A tungsten atom occupying a vanadium lattice site (W_V) in C3Nb4V2 (C2/m, monoclinic) (dopant: W, 25%) was studied in DFT (PBE), where its mean density of states in a window of roughly ±0.4 eV centred on EF equals 0.530 states/eV per atom.

BaSrCd2 (Fm-3m) was studied in DFT-LDA, where its mean density of states in a window of roughly ±0.4 eV centred on EF equals 0.727 states/eV per atom, its Γ-point frequency of the computational cell's topmost phonon branch equals 103.3 1/cm and its mixing energy relative to SrCd and BaCd in the Pm-3m structure equals 3.519 meV/atom.

A tantalum atom occupying a hafnium lattice site (Ta_Hf) in a sheet of HfSTe3W (dopant: Ta, 25%) was studied in r2SCAN meta-GGA, where its mean density of states in a window of roughly ±0.4 eV centred on EF equals 0.420 states/eV per atom.

Within DFT-LDA, Ga2GePt6 (P-6, hexagonal) is found to have a mean density of states in a window of roughly ±0.4 eV centred on EF of 0.439 states/eV per atom.

Experimentally, CoFe (CuZn type, Pm-3m) has an ordered moment of 3 μB (for Fe, ordered state). CoFe (C2/m, monoclinic) was studied in DFT (PBE), where its mean density of states in a window of roughly ±0.4 eV centred on EF equals 0.790 states/eV per atom, its spin polarisation of the electronic states near the Fermi level equals -53.55 % and its largest atomic spin magnetic moment equals 2.692 μ_B.

Within r2SCAN meta-GGA, Au substituting for Ag in Ti2Ag (I4/mmm) (1 in 9) is found to have a mean density of states in a window of roughly ±0.4 eV centred on EF of 0.670 states/eV per atom.

A sheet of HfZrSn2Se8 was studied in MS2, where its mean density of states in a window of roughly ±0.4 eV centred on EF equals 0.160 states/eV per atom.

A neutral nitrogen monovacancy (V_N) in HfMoN2 (P-6m2, hexagonal) (36-atom supercell) was studied in DFT (PBEsol), where its mean density of states in a window of roughly ±0.4 eV centred on EF equals 0.454 states/eV per atom.

A bismuth atom occupying a molybdenum lattice site (Bi_Mo) (site 2 of 3) in a sheet of Mo3Se8Ta (1 in every 9 substituted) was studied in optB86b-vdW, where its mean density of states in a window of roughly ±0.4 eV centred on EF equals 0.396 states/eV per atom.

Within DFT-LDA, a neutral silicon antisite on the germanium site (Si_Ge) (site 4 of 5) in Ge5Si2Sn (R3m, rhombohedral) (32-atom supercell) is found to have a mean density of states in a window of roughly ±0.4 eV centred on EF of 0.078 states/eV per atom.

Within DFT (PBEsol), a neutral germanium monovacancy (V_Ge) in GeSiW (Cmmm, orthorhombic) (36-atom supercell) is found to have a mean density of states in a window of roughly ±0.4 eV centred on EF of 0.287 states/eV per atom.

HfN3RuTi (P3m1, trigonal) was studied in DFT (PBEsol), where its mean density of states in a window of roughly ±0.4 eV centred on EF equals 0.363 states/eV per atom.

Within DFT (PBE), a neutral nitrogen monovacancy (V_N) in CHfNTa (R3m, rhombohedral) (28-atom supercell) is found to have a mean density of states in a window of roughly ±0.4 eV centred on EF of 0.321 states/eV per atom.

Within WC, a hafnium atom occupying a titanium lattice site (Hf_Ti) in osbornite (titanium nitride) (1 in every 16 substituted) is found to have a mean density of states in a window of roughly ±0.4 eV centred on EF of 0.401 states/eV per atom.

An antimony atom occupying a bismuth lattice site (Sb_Bi) in BiPd (P63/mmc, hexagonal) (dopant: Sb, 12.5%) was studied in DFT (PBE), where its mean density of states in a window of roughly ±0.4 eV centred on EF equals 0.499 states/eV per atom.

Within r2SCAN meta-GGA, a neutral hafnium monovacancy (V_Hf) (next to 6 N) in CHf4N3 (R-3m, rhombohedral) (32-atom supercell) is found to have a mean density of states in a window of roughly ±0.4 eV centred on EF of 0.222 states/eV per atom.

Within DFT (PBE), TaWC2 (Pmm2) is found to have a mean density of states in a window of roughly ±0.4 eV centred on EF of 0.553 states/eV per atom.

C3N5Zr8 (P1, triclinic) was studied in r2SCAN meta-GGA, where its mean density of states in a window of roughly ±0.4 eV centred on EF equals 0.254 states/eV per atom.

Within DFT-LDA, a neutral Si vacancy in CoNi3Si8 (Pm-3m) (24-atom cell) is found to have a mean density of states in a window of roughly ±0.4 eV centred on EF of 0.254 states/eV per atom.

A neutral titanium monovacancy (V_Ti) (site 1 of 2) in N2TiZr (C2/m, monoclinic) (24-atom supercell) was studied in DFT (PBEsol), where its mean density of states in a window of roughly ±0.4 eV centred on EF equals 0.335 states/eV per atom.

ZrSnS2Te2 (P3m1) was studied in DFT-LDA, where its mean density of states in a window of roughly ±0.4 eV centred on EF equals 0.315 states/eV per atom.

Within DFT (PBEsol), HfSi4V (Pm, monoclinic) is found to have a mean density of states in a window of roughly ±0.4 eV centred on EF of 0.550 states/eV per atom.

Pd2Au3Cu2Si3 (P2/m) was studied in DFT (PBE), where its mean density of states in a window of roughly ±0.4 eV centred on EF equals 0.333 states/eV per atom.

Within DFT (PBEsol), Ge4Pb2SiSn (I-4, tetragonal) is found to have a mean density of states in a window of roughly ±0.4 eV centred on EF of 0.118 states/eV per atom and a mixing energy relative to SnSi3Ge4 and SnPb3Ge4 in the I-42m structure of 12.07 meV/atom.

A zinc atom occupying a nickel lattice site (Zn_Ni) in NiSi2Ti (Pmmm, orthorhombic) (1 in every 8 substituted) was studied in AM05, where its mean density of states in a window of roughly ±0.4 eV centred on EF equals 0.467 states/eV per atom.

Within DFT (PBE), a neutral nitrogen interstitial defect (N_i) in C2TaZr (R-3m, rhombohedral) (28-atom supercell) is found to have a mean density of states in a window of roughly ±0.4 eV centred on EF of 0.269 states/eV per atom.

Within optB88-vdW, Pt5S2Se8 (P-3m1, trigonal) is found to have a mean density of states in a window of roughly ±0.4 eV centred on EF of 0.239 states/eV per atom.

Within DFT (PBEsol), C substituting for B (site 1 of 4) in Fe3NiB4 (Pm) (6.25% C) is found to have a mean density of states in a window of roughly ±0.4 eV centred on EF of 0.656 states/eV per atom, a spin polarisation of the electronic states near the Fermi level of -46.46 %, a net spin magnetic moment per cell of 8.551 μ_B and a largest atomic spin magnetic moment of 0.909 μ_B.

In substituting for Ag (next to 9 Ag and 3 Al) in Ag4Al (R-3m) (3.57% In) was studied in r2SCAN meta-GGA, where its mean density of states in a window of roughly ±0.4 eV centred on EF equals 0.273 states/eV per atom.

Within vdW-DF-C09, an yttrium atom occupying a lanthanum lattice site (Y_La) (next to 2 In, 2 La, 12 Ru and 4 Si) in InLa2Ru6Si3 (Pmm2, orthorhombic) (1 in every 4 substituted) is found to have a mean density of states in a window of roughly ±0.4 eV centred on EF of 0.847 states/eV per atom.

A boron atom occupying a carbon lattice site (B_C) (site 4 of 6) in C6NbSi5 (P3m1, trigonal) (1 in every 24 substituted) was studied in r2SCAN meta-GGA, where its mean density of states in a window of roughly ±0.4 eV centred on EF equals 0.204 states/eV per atom.

Within DFT-LDA, MoS4Ta (P-6m2, hexagonal) is found to have a mean density of states in a window of roughly ±0.4 eV centred on EF of 0.328 states/eV per atom.